With r2SCAN, we obtain for the C$_{O}$–V$_{O}$ pair in MgO (space group Fm$\bar{3}$m) (in the lowest form on its migration path) (remark: a rival form or path lies close; not checked against measurements) a relaxation volume ΔV$_{rel}$ of the -2 charge state, Fermi energy at the valence band edge of 17.2 Å3 and a trace of the relaxation volume tensor for q = -2, E$_F$ at the CBM of -2.4 Å3.
Calculations on the Al$_{In}$–W$_{In}$ pair in bixbyite In$_2$O$_3$ (space group Ia$\bar{3}$) (in its lowest form at each charge) with HSE06 (remark: an unsure charge correction; not checked against measurements) yield a relaxation volume ΔV$_{rel}$ of the +3 charge state, Fermi energy at the valence band edge of -10.1 Å3 and a trace of the relaxation volume tensor for q = +3, E$_F$ at the CBM of 7.7 Å3.
Calculations on the Sc$_{Al}$–V$_{Al}$ pair in theta-Al$_2$O$_3$ (in the lowest form on its migration path) with r2SCAN (remark: a rival form or path lies close; not checked against measurements) yield a relaxation volume ΔV$_{rel}$ of the -3 charge state, Fermi energy at the valence band edge of 6.1 Å3 and a trace of the relaxation volume tensor for q = -3, E$_F$ at the CBM of -15.5 Å3.
Calculations on the Au$_{Ta}$–V$_{Ta}$ pair in θ-TaN (space group P$\bar{6}$m2) (in the lowest form on its migration path) with RPBE (remark: a rival form or path lies close; not checked against measurements) yield a defect relaxation volume of 0.4 Å3.
With DD-r²SCAN, we obtain for the Si$_{Hf}$–Y$_{Hf}$ pair in o-HfO$_2$ (space group Pca2$_1$) (in its lowest form at each charge) (remark: not checked against measurements) a relaxation volume ΔV$_{rel}$ of the -1 charge state, Fermi energy at the valence band edge of 9.2 Å3, a trace of the relaxation volume tensor for q = -1, E$_F$ at the CBM of 7.4 Å3, a ∂E^f/∂ε$_{biax}$, (001) plane, tensile ε > 0, q = -1, E$_F$ = VBM of -229 meV/% and a strain coefficient of the formation energy for uniaxial stress along [100], tension positive, charge state q = -1, E$_F$ = VBM of -83 meV/%.
Calculations on Cl bound to the Zr vacancy in ZrB$_2$ (space group P6/mmm) (Cl next to 4 B and 2 Zr) with r2SCAN (remark: rough, from a coarse k-mesh) yield a defect relaxation volume of 5.3 Å3.
Calculations on B on Ga's site next to Sc on Ga's site in wurtzite GaN (space group P63mc) (in its lowest form at each charge) with DD-r²SCAN (remark: not checked against measurements) yield a relaxation volume ΔV$_{rel}$ of the +1 charge state, Fermi energy at the valence band edge of -0.2 Å3, a trace of the relaxation volume tensor for q = +1, E$_F$ at the CBM of 5.8 Å3, a ∂E^f/∂ε$_{biax}$, (001) plane, tensile ε > 0, q = +1, E$_F$ = VBM of -83 meV/%, a lowest slope of formation energy vs. tensile strain among defect orientations, uniaxial stress along [100], charge +1, Fermi level at the valence band maximum of -66 meV/% and a max ∂E$_{form}$/∂ε for [100] uniaxial stress, tension positive, maximum taken over orientations, charge state q = +1, ε$_F$ = VBM of 48 meV/%.
Calculations on the Ge$_{Si}$–H$_{i}$ pair in alpha-quartz SiO$_2$ (in its lowest form at each charge) with DD-r²SCAN (remark: not checked against measurements) yield a relaxation volume ΔV$_{rel}$ of the +1 charge state, Fermi energy at the valence band edge of 1.0 Å3, a trace of the relaxation volume tensor for q = +1, E$_F$ at the CBM of 21.7 Å3, a ∂E^f/∂ε$_{biax}$, (001) plane, tensile ε > 0, q = +1, E$_F$ = VBM of 0 meV/%, a lowest slope of formation energy vs. tensile strain among defect orientations, uniaxial stress along [100], charge +1, Fermi level at the valence band maximum of -17 meV/% and a max ∂E$_{form}$/∂ε for [100] uniaxial stress, tension positive, maximum taken over orientations, charge state q = +1, ε$_F$ = VBM of 11 meV/%.
With r2SCAN, we obtain for Mg on Si's site next to P on Si's site in β-Si3N4 (space group P63/m) (in its lowest form at each charge) (remark: not checked against measurements) a relaxation volume ΔV$_{rel}$ of the -1 charge state, Fermi energy at the valence band edge of 6.4 Å3, a trace of the relaxation volume tensor for q = -1, E$_F$ at the CBM of 4.1 Å3, a ∂E^f/∂ε$_{biax}$, (001) plane, tensile ε > 0, q = -1, E$_F$ = VBM of -112 meV/%, a lowest slope of formation energy vs. tensile strain among defect orientations, uniaxial stress along [100], charge -1, Fermi level at the valence band maximum of -57 meV/% and a max ∂E$_{form}$/∂ε for [100] uniaxial stress, tension positive, maximum taken over orientations, charge state q = -1, ε$_F$ = VBM of -12 meV/%.
With HSE06, we obtain for Ga on Si's site next to interstitial Ni in diamond cubic Si (space group Fd-3m) (in its lowest form at each charge) a relaxation volume ΔV$_{rel}$ of the -1 charge state, Fermi energy at the valence band edge of 6.9 Å3, a trace of the relaxation volume tensor for q = -1, E$_F$ at the CBM of 9.8 Å3, a ∂E^f/∂ε$_{biax}$, (001) plane, tensile ε > 0, q = -1, E$_F$ = VBM of -53 meV/%, a lowest slope of formation energy vs. tensile strain among defect orientations, uniaxial stress along [110], charge -1, Fermi level at the valence band maximum of -29 meV/% and a max ∂E$_{form}$/∂ε for [110] uniaxial stress, tension positive, maximum taken over orientations, charge state q = -1, ε$_F$ = VBM of -21 meV/%.
Calculations on a vanadium interstitial in rutile SnO$_2$ (in the lowest form on its migration path) with PBEsol (remark: not checked against measurements) yield a relaxation volume ΔV$_{rel}$ of the +3 charge state, Fermi energy at the valence band edge of 11.8 Å3 and a trace of the relaxation volume tensor for q = +3, E$_F$ at the CBM of 37.6 Å3.
With HSE06, we obtain for the Al$_{Si}$–C$_{i}$ pair in 4H-SiC (space group P6$_3$mc) (in its lowest form at each charge) (remark: not checked against measurements) a relaxation volume ΔV$_{rel}$ of the +1 charge state, Fermi energy at the valence band edge of 13.9 Å3, a trace of the relaxation volume tensor for q = +1, E$_F$ at the CBM of 14.3 Å3, a ∂E^f/∂ε$_{biax}$, (001) plane, tensile ε > 0, q = +1, E$_F$ = VBM of -306 meV/%, a lowest slope of formation energy vs. tensile strain among defect orientations, uniaxial stress along [100], charge +1, Fermi level at the valence band maximum of -128 meV/% and a max ∂E$_{form}$/∂ε for [100] uniaxial stress, tension positive, maximum taken over orientations, charge state q = +1, ε$_F$ = VBM of -118 meV/%.